First-principles data

At the ωB97X-D3(BJ) level, gaseous Fe(CO)4(PMe3)⁺ (doublet, cation of: tetracarbonyl(trimethylphosphine)iron) shows a Hirshfeld charge on Fe of -0.01 e, a lowest CO ligand charge (Hirshfeld) of 0.10 e, a maximum Hirshfeld ligand charge q_max(CO) of 0.13 e, a Hirshfeld charge of the P(CH3)3 ligand of 0.52 e, a Hirshfeld spin population on the Fe atom of 0.86 and a minimum Hirshfeld spin population on a single CO ligand of 0.01.